Relaxed structures from a DFT study of Cl2 adsorbed on hydroxylated β-Ga2O3(010), with 5.8 terminal OH and 5.8 bridging OH per nm²

They can include metastable forms and reference structures, such as a clean host or a free molecule. Learned potentials proposed many of the starting structures, and made any amorphous part.

A slab (Cl2Ga48H32O88), relaxed in r2SCAN+rVV10 with the first 64 atoms held:
170
Lattice="11.595 0 0 -2.9132 11.8541 0 0 0 29" pbc="T T F"
H 0.086 2.013 5
H 5.877 2.017 5.003
H 3.481 5.823 5.08
H 9.279 5.826 5.08
H 0.776 6.104 5.14
H 6.575 6.106 5.142
H 3.143 9.469 5.338
H 8.938 9.467 5.337
O 2.661 6.245 5.365
O 8.458 6.245 5.366
O -0.102 5.953 5.536
O 5.697 5.956 5.538
O 2.764 10.25 5.752
O 8.56 10.249 5.751
O -0.211 1.915 5.909
O 5.583 1.913 5.912
H -0.789 7.461 6.334
H 5.008 7.463 6.335
H 4.661 0.448 6.402
H 10.461 0.448 6.402
H -1.98 11.414 6.382
H 3.818 11.414 6.382
H 4.384 3.201 6.571
H 10.173 3.206 6.567
Ga 0.117 4.928 7.009
Ga 5.914 4.929 7.009
Ga 2.827 6.977 6.999
Ga 8.624 6.977 7
O 1.466 0.061 7.066
O 7.263 0.061 7.067
O -1.32 7.886 7.054
O 4.476 7.888 7.054
O 1.3 11.826 7.138
O 7.098 11.827 7.137
O 1.547 3.789 7.156
O 7.344 3.789 7.156
O 4.306 3.982 7.152
O 10.102 3.982 7.155
O 1.374 8.075 7.207
O 7.172 8.075 7.207
Ga 1.709 9.922 7.244
Ga 7.506 9.922 7.244
Ga 1.116 1.959 7.26
Ga 6.912 1.959 7.261
Ga 2.921 4.041 8.534
Ga 8.717 4.042 8.535
Ga 4.236 1.048 8.644
Ga 10.034 1.049 8.644
O 2.686 2.036 8.598
O 8.483 2.036 8.598
O 0.06 5.902 8.586
O 5.857 5.903 8.587
O 2.857 5.961 8.554
O 8.654 5.961 8.554
Ga -0.029 7.827 8.558
Ga 5.768 7.827 8.558
O 0.17 9.835 8.603
O 5.967 9.835 8.604
Ga -1.381 10.825 8.586
Ga 4.416 10.825 8.587
O 2.834 9.941 8.747
O 8.632 9.941 8.747
O 0.025 1.931 8.768
O 5.823 1.93 8.769
O -1.29 7.88 10.041
O 4.51 7.868 10.045
O 1.545 3.853 10.14
O 7.339 3.855 10.132
O 4.15 3.985 10.066
O 9.942 3.983 10.058
Ga -0.037 4.836 10.07
Ga 5.764 4.85 10.083
Ga 2.9 6.995 10.077
Ga 8.7 7.001 10.074
O 1.332 8.006 10.136
O 7.128 8.004 10.136
O 4.275 0.047 10.184
O 10.074 0.05 10.186
Ga 1.33 1.876 10.219
Ga 7.124 1.876 10.214
Ga 1.548 9.987 10.207
Ga 7.346 9.991 10.21
O -1.398 11.819 10.153
O 4.391 11.819 10.152
O 8.57 2.062 11.646
Ga 2.991 4.045 11.587
Ga 8.771 4.056 11.578
O 0.041 5.896 11.573
O 5.82 5.877 11.612
O 2.819 5.96 11.605
O 8.604 5.971 11.598
Ga -0.122 7.814 11.567
Ga 5.69 7.808 11.565
O 0.095 9.799 11.638
O 5.902 9.8 11.629
Ga 4.349 1.068 11.72
Ga 10.151 1.07 11.726
O 0.173 1.927 11.742
O 5.954 1.952 11.738
O 2.774 2.07 11.656
O 2.712 9.927 11.729
O 8.513 9.935 11.733
Ga -1.473 10.806 11.701
Ga 4.327 10.791 11.691
O 10.046 4.011 13.036
O -1.404 7.844 13.025
O 4.402 7.896 13.008
O 4.224 4.006 13.122
Ga 5.836 4.842 13.132
Ga 0.028 4.901 13.101
Ga 2.825 7 13.124
Ga 8.599 6.964 13.147
O 1.249 7.952 13.147
O 4.289 0.027 13.233
O 10.082 0.037 13.243
Ga 7.232 1.887 13.214
O 1.583 3.906 13.2
O 7.421 3.908 13.172
O 7.058 7.973 13.155
Ga 1.447 9.957 13.214
Ga 7.259 9.973 13.222
O 4.378 11.819 13.223
Ga 1.408 1.866 13.254
O -1.429 11.809 13.253
Ga -0.285 7.855 14.535
Ga 5.518 7.898 14.517
O 5.88 1.985 14.649
O 2.817 2.118 14.575
O 8.585 2.137 14.605
Ga 2.99 4.026 14.56
Ga 8.948 3.993 14.575
O 0.139 5.962 14.617
O 2.933 5.958 14.649
O 5.931 6.003 14.573
O 0.062 9.702 14.585
O 5.856 9.739 14.583
O 0.042 1.949 14.661
O 8.67 5.905 14.682
O 2.757 9.873 14.712
O 8.551 9.901 14.739
Ga 4.263 1.031 14.789
Ga 10.02 1.02 14.815
Ga -1.389 10.802 14.812
Ga 4.388 10.818 14.782
H -0.073 2.763 15.194
H -0.313 5.479 15.348
H 5.727 5.622 15.441
H 3.407 6.446 15.377
H 9.19 6.407 15.375
H 2.216 10.246 15.442
H 6.402 1.926 15.464
H 8.012 10.303 15.46
O 10.362 4.02 15.843
O -1.329 7.525 16.03
O 4.536 7.546 16.044
O 4.469 0.033 16.283
O 7.305 11.842 16.283
O -1.216 11.553 16.436
O 4.462 11.678 16.364
O 3.026 4.056 16.465
H -1.685 8.299 16.474
H 4.259 8.304 16.564
H 0.868 0.093 16.734
H 0.679 11.731 16.676
H 6.44 11.709 16.703
H 3.577 11.781 16.743
H 2.814 3.16 16.764
H 10.119 4.008 16.773
Cl 5.14 4.031 16.873
Cl 7.3 3.963 17.078

A slab (Cl2Ga48H32O88), relaxed in r2SCAN+rVV10 with the first 64 atoms held:
170
Lattice="11.595 0 0 -2.9132 11.8541 0 0 0 29" pbc="T T F"
H 0.086 2.013 5
H 5.877 2.017 5.003
H 3.481 5.823 5.08
H 9.279 5.826 5.08
H 0.776 6.104 5.14
H 6.575 6.106 5.142
H 3.143 9.469 5.338
H 8.938 9.467 5.337
O 2.661 6.245 5.365
O 8.458 6.245 5.366
O -0.102 5.953 5.536
O 5.697 5.956 5.538
O 2.764 10.25 5.752
O 8.56 10.249 5.751
O -0.211 1.915 5.909
O 5.583 1.913 5.912
H -0.789 7.461 6.334
H 5.008 7.463 6.335
H 4.661 0.448 6.402
H 10.461 0.448 6.402
H -1.98 11.414 6.382
H 3.818 11.414 6.382
H 4.384 3.201 6.571
H 10.173 3.206 6.567
Ga 0.117 4.928 7.009
Ga 5.914 4.929 7.009
Ga 2.827 6.977 6.999
Ga 8.624 6.977 7
O 1.466 0.061 7.066
O 7.263 0.061 7.067
O -1.32 7.886 7.054
O 4.476 7.888 7.054
O 1.3 11.826 7.138
O 7.098 11.827 7.137
O 1.547 3.789 7.156
O 7.344 3.789 7.156
O 4.306 3.982 7.152
O 10.102 3.982 7.155
O 1.374 8.075 7.207
O 7.172 8.075 7.207
Ga 1.709 9.922 7.244
Ga 7.506 9.922 7.244
Ga 1.116 1.959 7.26
Ga 6.912 1.959 7.261
Ga 2.921 4.041 8.534
Ga 8.717 4.042 8.535
Ga 4.236 1.048 8.644
Ga 10.034 1.049 8.644
O 2.686 2.036 8.598
O 8.483 2.036 8.598
O 0.06 5.902 8.586
O 5.857 5.903 8.587
O 2.857 5.961 8.554
O 8.654 5.961 8.554
Ga -0.029 7.827 8.558
Ga 5.768 7.827 8.558
O 0.17 9.835 8.603
O 5.967 9.835 8.604
Ga -1.381 10.825 8.586
Ga 4.416 10.825 8.587
O 2.834 9.941 8.747
O 8.632 9.941 8.747
O 0.025 1.931 8.768
O 5.823 1.93 8.769
O 4.149 3.976 10.049
O 9.948 3.98 10.047
O -1.292 7.877 10.041
O 4.503 7.881 10.039
O 1.543 3.847 10.136
O 7.339 3.847 10.132
Ga -0.035 4.838 10.07
Ga 5.761 4.836 10.066
Ga 2.898 7.001 10.075
Ga 8.694 7.002 10.073
O 1.33 8.013 10.14
O 7.128 8.015 10.137
O 4.274 0.048 10.189
O 10.073 0.049 10.187
Ga 1.329 1.87 10.218
Ga 7.128 1.868 10.22
Ga 1.549 9.991 10.213
Ga 7.347 9.993 10.212
O -1.399 11.816 10.156
O 4.395 11.813 10.158
Ga 2.985 4.043 11.567
Ga 8.781 4.043 11.561
O 0.052 5.898 11.573
O 5.842 5.903 11.564
O 2.815 5.96 11.596
O 8.609 5.96 11.592
Ga -0.127 7.816 11.566
Ga 5.672 7.821 11.562
O 0.09 9.798 11.649
O 5.888 9.801 11.644
Ga 4.354 1.063 11.733
Ga 10.149 1.066 11.73
O 0.171 1.926 11.736
O 5.968 1.923 11.741
O 2.775 2.059 11.67
O 8.572 2.06 11.657
O 2.705 9.942 11.747
O 8.508 9.943 11.743
Ga -1.476 10.816 11.713
Ga 4.319 10.811 11.713
O 4.288 4.007 13.007
O 10.085 4.011 13.001
O -1.412 7.841 13.021
O 4.382 7.852 13.017
Ga 0.082 4.888 13.094
Ga 5.877 4.895 13.083
Ga 2.802 6.959 13.141
Ga 8.596 6.958 13.137
O 10.057 0.028 13.247
O 1.642 3.906 13.182
O 7.43 3.909 13.169
O 1.245 7.943 13.165
O 7.046 7.952 13.152
Ga 1.441 9.954 13.232
Ga 7.242 9.958 13.227
O 4.258 0.029 13.253
Ga 1.405 1.9 13.252
Ga 7.202 1.893 13.258
O -1.434 11.833 13.263
O 4.356 11.825 13.264
Ga 3.219 4.013 14.536
Ga 8.997 3.993 14.513
Ga -0.298 7.846 14.533
Ga 5.501 7.855 14.526
O 0.001 1.973 14.608
O 5.82 1.957 14.645
O 8.573 2.16 14.628
O 0.114 5.949 14.615
O 5.919 5.97 14.591
O 0.038 9.695 14.585
O 5.841 9.698 14.583
O 2.788 2.163 14.666
O 2.871 5.9 14.687
O 8.654 5.891 14.675
O 2.738 9.89 14.74
O 8.537 9.891 14.739
Ga 4.222 1.008 14.823
Ga 9.998 1.02 14.812
Ga -1.408 10.801 14.806
Ga 4.391 10.798 14.809
H -0.056 2.749 15.198
H 5.722 2.766 15.191
H -0.338 5.462 15.345
H 5.483 5.465 15.321
H 3.404 6.414 15.367
H 9.189 6.393 15.358
H 2.205 10.296 15.465
H 8.002 10.31 15.455
O 4.632 4.053 15.813
O 10.311 4.038 15.862
O -1.35 7.516 16.026
O 4.451 7.519 16.021
O 1.516 11.841 16.295
O 7.327 11.851 16.28
H -1.742 8.296 16.429
H 4.068 8.294 16.44
O 4.564 11.527 16.442
O -1.253 11.567 16.426
H 0.818 0.08 16.724
H 6.662 0.102 16.73
H 4.355 4.008 16.732
H 0.64 11.691 16.693
H 6.456 11.692 16.685
H 10.03 4.026 16.78
Cl 1.758 3.199 16.876
Cl 1.062 4.503 18.259

A slab (Cl2Ga48H32O88), relaxed in r2SCAN+rVV10 with the first 64 atoms held:
170
Lattice="11.595 0 0 -2.9132 11.8541 0 0 0 29" pbc="T T F"
H 0.086 2.013 5
H 5.877 2.017 5.003
H 3.481 5.823 5.08
H 9.279 5.826 5.08
H 0.776 6.104 5.14
H 6.575 6.106 5.142
H 3.143 9.469 5.338
H 8.938 9.467 5.337
O 2.661 6.245 5.365
O 8.458 6.245 5.366
O -0.102 5.953 5.536
O 5.697 5.956 5.538
O 2.764 10.25 5.752
O 8.56 10.249 5.751
O -0.211 1.915 5.909
O 5.583 1.913 5.912
H -0.789 7.461 6.334
H 5.008 7.463 6.335
H 4.661 0.448 6.402
H 10.461 0.448 6.402
H -1.98 11.414 6.382
H 3.818 11.414 6.382
H 4.384 3.201 6.571
H 10.173 3.206 6.567
Ga 0.117 4.928 7.009
Ga 5.914 4.929 7.009
Ga 2.827 6.977 6.999
Ga 8.624 6.977 7
O 1.466 0.061 7.066
O 7.263 0.061 7.067
O -1.32 7.886 7.054
O 4.476 7.888 7.054
O 1.3 11.826 7.138
O 7.098 11.827 7.137
O 1.547 3.789 7.156
O 7.344 3.789 7.156
O 4.306 3.982 7.152
O 10.102 3.982 7.155
O 1.374 8.075 7.207
O 7.172 8.075 7.207
Ga 1.709 9.922 7.244
Ga 7.506 9.922 7.244
Ga 1.116 1.959 7.26
Ga 6.912 1.959 7.261
Ga 2.921 4.041 8.534
Ga 8.717 4.042 8.535
Ga 4.236 1.048 8.644
Ga 10.034 1.049 8.644
O 2.686 2.036 8.598
O 8.483 2.036 8.598
O 0.06 5.902 8.586
O 5.857 5.903 8.587
O 2.857 5.961 8.554
O 8.654 5.961 8.554
Ga -0.029 7.827 8.558
Ga 5.768 7.827 8.558
O 0.17 9.835 8.603
O 5.967 9.835 8.604
Ga -1.381 10.825 8.586
Ga 4.416 10.825 8.587
O 2.834 9.941 8.747
O 8.632 9.941 8.747
O 0.025 1.931 8.768
O 5.823 1.93 8.769
O 9.948 3.98 10.048
O -1.291 7.883 10.039
O 4.506 7.877 10.042
O 1.542 3.849 10.135
O 7.34 3.849 10.13
O 4.15 3.981 10.052
Ga -0.035 4.84 10.071
Ga 5.763 4.842 10.074
Ga 2.897 7.003 10.071
Ga 8.698 7.004 10.071
O 1.33 8.015 10.139
O 7.129 8.012 10.14
O 4.274 0.048 10.188
O 10.074 0.047 10.188
Ga 1.329 1.871 10.221
Ga 7.128 1.869 10.213
Ga 1.546 9.992 10.211
Ga 7.348 9.991 10.215
O -1.403 11.816 10.157
O 4.396 11.813 10.155
Ga 2.985 4.044 11.568
Ga 8.783 4.048 11.562
O 0.047 5.903 11.572
O 5.846 5.894 11.584
O 2.814 5.961 11.589
O 8.616 5.966 11.59
Ga -0.128 7.822 11.567
Ga 5.675 7.811 11.567
O 0.088 9.807 11.648
O 5.893 9.793 11.647
Ga 4.35 1.065 11.729
Ga 10.156 1.061 11.733
O 0.175 1.924 11.746
O 5.966 1.929 11.735
O 2.776 2.064 11.659
O 8.576 2.055 11.651
O 2.703 9.94 11.744
Ga -1.48 10.819 11.716
Ga 4.322 10.798 11.702
O 8.503 9.945 11.752
O 4.284 4.007 13.021
O 10.087 4.003 13.003
O -1.419 7.853 13.018
O 4.383 7.851 13.018
O 7.45 3.911 13.148
Ga 0.076 4.895 13.093
Ga 5.882 4.869 13.102
Ga 2.793 6.971 13.124
Ga 8.597 6.958 13.138
Ga 7.226 1.884 13.218
O 1.633 3.914 13.18
O 7.042 7.945 13.173
O 1.237 7.952 13.155
Ga 1.437 9.967 13.228
Ga 7.241 9.962 13.241
O 4.376 11.815 13.243
O 4.27 0.045 13.259
O 10.064 0.036 13.258
Ga 1.413 1.903 13.265
O -1.433 11.835 13.266
Ga 3.202 4.01 14.533
Ga 8.995 3.995 14.517
Ga 5.5 7.846 14.528
Ga -0.306 7.856 14.531
O 5.837 2.016 14.603
O 2.801 2.176 14.631
O 8.564 2.16 14.631
O 5.892 5.939 14.618
O 0.095 5.958 14.613
O 0.042 9.701 14.586
O 5.835 9.695 14.592
O 0.025 1.966 14.656
O 2.839 5.913 14.665
O 8.645 5.889 14.674
O 2.74 9.883 14.733
Ga 10.003 1.031 14.823
Ga 4.236 1.054 14.821
O 8.537 9.911 14.752
Ga -1.401 10.812 14.814
Ga 4.387 10.803 14.797
H -0.064 2.763 15.214
H -0.363 5.473 15.341
H 5.422 5.477 15.349
H 3.376 6.428 15.339
H 6.286 2.161 15.449
H 9.17 6.393 15.363
H 2.204 10.299 15.449
H 8.001 10.326 15.471
O 10.326 4.042 15.855
O 4.355 4.152 16.037
O -1.365 7.528 16.018
O 4.439 7.514 16.02
O 4.483 0.024 16.284
O 7.294 11.852 16.288
H -1.75 8.306 16.432
H 4.054 8.295 16.426
O -1.199 11.557 16.437
O 4.494 11.627 16.394
H 0.915 0.16 16.726
H 0.698 11.735 16.696
H 6.425 11.719 16.703
H 3.614 11.827 16.742
H 9.995 3.947 16.754
H 3.928 4.55 16.803
Cl 6.453 3.568 17.247
Cl 8.141 3.063 18.274

A slab (Cl2Ga48H32O88), relaxed in r2SCAN+rVV10 with the first 64 atoms held:
170
Lattice="11.595 0 0 -2.9132 11.8541 0 0 0 29" pbc="T T F"
H 0.086 2.013 5
H 5.877 2.017 5.003
H 3.481 5.823 5.08
H 9.279 5.826 5.08
H 0.776 6.104 5.14
H 6.575 6.106 5.142
H 3.143 9.469 5.338
H 8.938 9.467 5.337
O 2.661 6.245 5.365
O 8.458 6.245 5.366
O -0.102 5.953 5.536
O 5.697 5.956 5.538
O 2.764 10.25 5.752
O 8.56 10.249 5.751
O -0.211 1.915 5.909
O 5.583 1.913 5.912
H -0.789 7.461 6.334
H 5.008 7.463 6.335
H 4.661 0.448 6.402
H 10.461 0.448 6.402
H -1.98 11.414 6.382
H 3.818 11.414 6.382
H 4.384 3.201 6.571
H 10.173 3.206 6.567
Ga 0.117 4.928 7.009
Ga 5.914 4.929 7.009
Ga 2.827 6.977 6.999
Ga 8.624 6.977 7
O 1.466 0.061 7.066
O 7.263 0.061 7.067
O -1.32 7.886 7.054
O 4.476 7.888 7.054
O 1.3 11.826 7.138
O 7.098 11.827 7.137
O 1.547 3.789 7.156
O 7.344 3.789 7.156
O 4.306 3.982 7.152
O 10.102 3.982 7.155
O 1.374 8.075 7.207
O 7.172 8.075 7.207
Ga 1.709 9.922 7.244
Ga 7.506 9.922 7.244
Ga 1.116 1.959 7.26
Ga 6.912 1.959 7.261
Ga 2.921 4.041 8.534
Ga 8.717 4.042 8.535
Ga 4.236 1.048 8.644
Ga 10.034 1.049 8.644
O 2.686 2.036 8.598
O 8.483 2.036 8.598
O 0.06 5.902 8.586
O 5.857 5.903 8.587
O 2.857 5.961 8.554
O 8.654 5.961 8.554
Ga -0.029 7.827 8.558
Ga 5.768 7.827 8.558
O 0.17 9.835 8.603
O 5.967 9.835 8.604
Ga -1.381 10.825 8.586
Ga 4.416 10.825 8.587
O 2.834 9.941 8.747
O 8.632 9.941 8.747
O 0.025 1.931 8.768
O 5.823 1.93 8.769
O 4.15 3.978 10.047
O 9.948 3.979 10.048
O -1.295 7.879 10.039
O 4.504 7.88 10.04
O 1.541 3.849 10.132
O 7.339 3.846 10.133
Ga -0.035 4.839 10.069
Ga 5.762 4.837 10.067
Ga 2.897 7.003 10.073
Ga 8.694 7.001 10.073
O 1.33 8.014 10.138
O 7.128 8.014 10.14
O 10.074 0.047 10.188
O 4.275 0.051 10.189
Ga 1.328 1.87 10.22
Ga 7.128 1.867 10.221
Ga 1.549 9.994 10.211
Ga 7.348 9.992 10.214
O -1.403 11.815 10.157
O 4.397 11.812 10.159
Ga 2.982 4.044 11.561
Ga 8.782 4.039 11.562
O 0.047 5.904 11.57
O 5.848 5.901 11.567
O 2.813 5.961 11.592
O 8.613 5.958 11.592
Ga -0.127 7.821 11.561
Ga 5.67 7.817 11.565
O 0.089 9.8 11.641
O 5.889 9.798 11.649
Ga 4.352 1.071 11.732
Ga 10.152 1.061 11.733
O 0.169 1.928 11.741
O 5.972 1.922 11.743
O 2.774 2.064 11.658
O 8.575 2.057 11.661
O 2.707 9.942 11.744
O 8.506 9.938 11.749
Ga -1.478 10.815 11.713
Ga 4.321 10.813 11.717
O 4.29 4.008 12.999
O 10.09 4.011 13.004
O -1.412 7.839 13.025
O 4.383 7.841 13.018
Ga 0.08 4.9 13.092
Ga 5.88 4.888 13.084
Ga 2.8 6.953 13.142
Ga 8.597 6.958 13.134
O 1.633 3.914 13.172
O 7.437 3.907 13.17
O 1.246 7.943 13.16
O 7.044 7.943 13.163
Ga 1.444 9.97 13.225
Ga 7.239 9.953 13.235
O 4.262 0.04 13.252
O 10.063 0.026 13.253
Ga 1.407 1.903 13.258
Ga 7.204 1.888 13.262
O -1.445 11.837 13.258
O 4.361 11.821 13.271
Ga 3.213 3.996 14.519
Ga 9.005 3.984 14.512
Ga 5.493 7.845 14.534
Ga -0.271 7.861 14.516
O 0.027 9.71 14.547
O 0.014 1.967 14.643
O 5.812 1.971 14.638
O 2.779 2.168 14.633
O 8.577 2.159 14.637
O 5.913 5.948 14.603
O 0.095 5.96 14.621
O 5.836 9.689 14.587
O 2.853 5.885 14.679
O 8.652 5.884 14.676
O 2.736 9.876 14.729
Ga 4.205 1.024 14.826
Ga 10.003 1.016 14.819
O 8.538 9.886 14.753
Ga -1.411 10.814 14.804
Ga 4.383 10.788 14.819
H -0.046 2.748 15.224
H 5.764 2.74 15.234
H -0.352 5.466 15.349
H 5.453 5.463 15.33
H 3.392 6.397 15.361
H 9.185 6.359 15.363
H 2.205 10.259 15.466
H 8.001 10.315 15.464
O 4.538 4.041 15.869
O 10.32 4.055 15.873
O 4.441 7.479 16.012
O -1.337 7.578 16.048
H -1.831 8.36 16.32
O 1.527 11.845 16.284
O 7.312 11.837 16.282
O -1.242 11.539 16.438
O 4.549 11.533 16.444
H 4.032 8.219 16.474
H 6.622 0.043 16.75
H 0.847 0.09 16.733
H 0.661 11.681 16.696
H 6.438 11.681 16.683
H 10.022 3.973 16.782
H 4.235 4.069 16.78
Cl 0.716 8.183 17.37
Cl 2.414 8.897 18.249
